Simulation summary

| formula | space group | case | theory | remark | result |
|---|---|---|---|---|---|
| monoclinic HfO2 | - | H_{i}–W_{Hf} complex, global-minimum configuration found for each charge state | HSE06 | the supercell may bias an open shell's anisotropy; not checked against measurements | slope of the defect formation energy versus biaxial strain in the (001) plane (tensile positive) for charge state 0 -22 meV/%; strain derivative of the defect formation energy under uniaxial tension along [100], charge state 0 16 meV/% |
| α-Al2O3 | R-3c | As on O's site, in its lowest form at each charge | r2SCAN | the supercell may bias an open shell's anisotropy; not checked against measurements | slope of the defect formation energy versus biaxial strain in the (001) plane (tensile positive) for charge state 0 -528 meV/%; lowest slope of formation energy vs. tensile strain among defect orientations, uniaxial stress along [100], charge 0 -211 meV/%; dE_f/dε for uniaxial stress ∥ [100] (ε > 0 in tension, q = 0, max. over orientations) -174 meV/% |